Computed values

Formula & Case & Theory & Remark & Bader atomic charge of the W atom taking part in the reaction, at the transition state [e] & Bader atomic charge of the Hf atom taking part in the reaction, at the transition state [e] & Bader atomic charge of the N atom taking part in the reaction, at the transition state [e] \\
\hline
clean W(110) & reaction HfCp(NMe2)3 → Hf(C5H5)(NMe2)2* + NMe2* (HfCp(NMe2)3 = (cyclopentadienyl)tris(dimethylamido)hafnium) at a full inhibitor layer of iodoethane (bound by EtI → C2H4* + I* + ½ H2; 2.7 per nm²), in-plane cell area 1.48 nm² & r2SCAN+rVV10 & the inhibitors move aside, over an unknown barrier & 0.32 & 2.29 & -1.17 \\